Computed values

Q: What does r2SCAN give for Cr4GeS8(111) (space group F-43m, #216) (Ge termination above 4 S, from the bulk band edges)?
A: The electron affinity (EA) is 6.04 eV.

Q: What does r2SCAN give for weberite-type La3TaO7(110) (half a plane of O termination above 2 O and La, from the bulk band edges)?
A: The electron affinity (EA) is 1.66 eV.

Q: What does HSE06 give for Pb2Ti3O8(31-1) (space group C2/m, #12) (O termination above O and Ti, from the bulk band edges)?
A: The electron affinity (EA) is 3.31 eV.

Task: estimate the r2SCAN result for La2Ti2O7(001) (space group P21, #4) (O termination above O, La, O, O and La, from the bulk band edges).
Answer: electron affinity (EA) 3.44 eV

Task: estimate the r2SCAN result for the (201) surface of Bi2MgO6 (space group P42/mnm) (ending in O over Bi, O, O and Mg, from the bulk band edges).
Answer: electron affinity (EA) 6.29 eV

Q: What does HSE06 give for the (100) surface of Sr2WO5 (space group Pnma) (ending in half a plane of O over Sr, from the bulk band edges)?
A: The electron affinity (EA) is 1.81 eV.

Q: What does HSE06 give for HgCdS2(11-20) (space group R3m, #160) (HgCdS2 termination above HgCdS2, from the bulk band edges)?
A: The electron affinity (EA) is 5.16 eV.

Q: What does r2SCAN+rVV10 give for C12H12BIN8Pb(1-11) (space group P-1, #2) (H (out of BC3NH3) termination above C (out of C2N2H), H (out of NH), CH, H (out of PbCH2), half a plane of N, PbCH (out of PbCH2), C, C, N (out of NH), CN2H (out of C2N2H), NH, C2H, BC3NH2 (out of BC3NH3) and CN2H2I, from the bulk band edges)?
A: The electron affinity (EA) is 1.13 eV.

Q: What does HSE06 give for scheelite-type YTaO4(112) (O termination above 2 O, from the bulk band edges)?
A: The electron affinity (EA) is 2.50 eV.

Task: estimate the HSE06 result for Cd2ZnSe2S(100) (space group Cmc21, #36) (CdSe termination above ZnS, from the bulk band edges).
Answer: electron affinity (EA) 4.33 eV

Q: What does r2SCAN give for a (110)-oriented surface of alumotantite (AlTaO4) (O termination above Al, from the bulk band edges)?
A: The electron affinity (EA) is 3.88 eV.

Task: estimate the r2SCAN result for Sr2Bi2O2Se3(20-1) (space group C2/m, #12) (Se termination above Bi, from the bulk band edges).
Answer: electron affinity (EA) 3.44 eV

Task: estimate the r2SCAN+rVV10 result for Sn3WO6(001) (space group C2/c, #15) (O termination above Sn, from the bulk band edges).
Answer: electron affinity (EA) 3.97 eV

Q: What does HSE06 give for Pd3(AsO4)2(11-1) (space group P-1, #2) (O termination above O and As, from the bulk band edges)?
A: The electron affinity (EA) is 4.63 eV.

Task: estimate the HSE06 result for the (110) surface of Ba7B4S13 (space group C2/c) (ending in half a plane of Ba2S2 over S, from the bulk band edges).
Answer: electron affinity (EA) 2.77 eV

Task: estimate the r2SCAN result for the (110) surface of K2CdCr2O8·2H2O (space group P-1) (ending in O over O and H, from the bulk band edges).
Answer: electron affinity (EA) 4.33 eV